Calculated properties

Task: estimate the r2SCAN+SOC result for the neutral v_Nb defect in NbTi2Si3C6 [P3m1] (48-atom cell).
Answer: density of states within about 0.4 eV of the Fermi level 0.130 states/eV per atom